Computed values

Compound  Symmetry  System  Theory  Remark  Formation energy [eV]
orthorhombic Si4TaW  Cmmm  neutral Ta_W defect, 36-atom supercell, referenced to the pure elements  DFT-PBE  doubtful: it includes the strain energy of another functional's geometry  -0.22
trigonal ordered W0.5Mo0.5Se0.5Te1.5  P3m1  neutral V_Te defect (site 3 of 3), 24-atom supercell, referenced to the pure elements  DFT-PBE  doubtful: it includes the strain energy of another functional's geometry  2.03
InAlN2  P3m1  neutral In-on-Al antisite, 36-atom cell, from the pure elements  DFT-PBEsol  -  2.54
orthorhombic O6Pb2ScTa  Amm2  neutral V_O defect (next to 1 Ta), 30-atom supercell, referenced to the pure elements  MACE-MPA-0 (machine-learned potential)  -  5.34
cubic FeIrMn2  Fm-3m  neutral Ir_Fe defect, 32-atom supercell, referenced to the pure elements  DFT-PBE  doubtful  -0.58
Ge4SnSiN8  R3m  neutral Ge vacancy (4-fold site), 28-atom cell, from the pure elements  DFT-PBE  doubtful: it includes the strain energy of another functional's geometry  7.82
pyrite-type As2Si  Pa-3  neutral V_Si defect, 24-atom cell, As-rich growth conditions  DFT-r2SCAN  doubtful: it includes the strain energy of another functional's geometry  2.08
trigonal La3O6Y  P3m1  neutral V_O defect (site 6 of 6), 30-atom supercell, referenced to the pure elements  DFT (LDA)  doubtful: it includes the strain energy of another functional's geometry  6.68